According to PET-MAD-S 1.6 (machine-learned potential), a sheet of GeBi2Te4 (+2% uniaxial strain along a shortest lattice vector) has an E_strained − E_unstrained of 2.001 meV/atom and a uniaxial stress (tension positive) of 1.353 N/m. According to PET-OMAD-S+D3(BJ) (machine-learned potential), ZrSnS4 (space group P2/m) ([001] axis strained uniaxially by +1%) has an E_strained − E_unstrained of 0.636 meV/atom and a uniaxial stress σ (positive in tension) of 0.970 GPa. According to DFT-PBE, Ba3HfTi2O9 (space group P4mm) (-3.6% biaxial strain in the (001) plane) (remark: doubtful) has an E_strained − E_unstrained of 22.82 meV/atom. At the PET-OMat-S (machine-learned potential) level, SiO2 (space group P6222) (+1.5% uniaxial strain along [1-100]) shows an E_strained − E_unstrained of 1.264 meV/atom and a uniaxial stress σ (positive in tension) of 1.937 GPa. According to DFT-PBE, orthorhombic LaTaO4 ((001) plane strained biaxially by -1.5%) has an E_strained − E_unstrained of 4.509 meV/atom and an average in-plane stress (tensile positive) of -3.191 GPa. According to GFN1-xTB (tight binding), Sn2GeSi (space group P3m1) ((0001) plane strained biaxially by +1.5%) has an E_strained − E_unstrained of 4.141 meV/atom and an average in-plane stress (tensile positive) of 1.604 GPa. According to PET-OMat-S (machine-learned potential), KTlAl2F8 (space group Cmmm) (+2% biaxial strain in the (001) plane) has an E_strained − E_unstrained of 3.463 meV/atom and an average in-plane stress (tensile positive) of 1.870 GPa. According to GFN1-xTB (tight binding), CoNi2Si6 (space group Immm) (-2.4% biaxial strain in the (001) plane, other dimensions held) has an E_strained − E_unstrained of 13.78 meV/atom and an average in-plane stress (tensile positive) of -7.146 GPa. At the PET-OMat-S (machine-learned potential) level, GeSiC (space group Imm2) (+2% biaxial strain in the (001) plane) shows an E_strained − E_unstrained of 6.694 meV/atom and an average in-plane stress (tensile positive) of 3.726 GPa. At the DFT-PBEsol level, ZrTi7Si8 (space group Pmmm) (uniaxial ε_[100] = +2%, ε_⊥ = 0) (remark: doubtful) shows an E_strained − E_unstrained of 2.944 meV/atom. At the DFT-PBE level, GaBiO4 (space group P3_121) (+3% equibiaxial strain in (0001), other strain components zero) shows an E_strained − E_unstrained of 2.478 meV/atom and an average in-plane stress (tensile positive) of 1.069 GPa. According to rSCAN, Mg4Ag3Au (space group Im-3m) ((001) plane strained biaxially by -2.25%) (remark: doubtful: the k-mesh, or the interpolation on it, may be too coarse) has an E_strained − E_unstrained of 4.715 meV/atom. According to DFT-PBE, NbVO5 (space group Cc) ([001] axis strained uniaxially by +1.5%) has an E_strained − E_unstrained of 0.734 meV/atom and a uniaxial stress σ (positive in tension) of 1.590 GPa. According to DFT-PBE, ferroelectric orthorhombic ZrO2 (uniaxial ε_[010] = +3%, ε_⊥ = 0) has an E_strained − E_unstrained of 11.31 meV/atom and a uniaxial stress σ (positive in tension) of 10.60 GPa. According to MACE-MPA-0 (machine-learned potential), Ta3Nb4N7 (space group I4/mmm) (-3% equibiaxial strain in (001), other strain components zero) has an E_strained − E_unstrained of 50.79 meV/atom and an average in-plane stress (tensile positive) of -26.49 GPa. At the MACE-MPA-0 (machine-learned potential) level, an atomically thin sheet of NbMoO4 (both in-plane lattice constants changed by +3.6%) shows an E_strained − E_unstrained of 50.87 meV/atom and an average in-plane stress σ_2D (+ tensile, − compressive) of 7.996 N/m.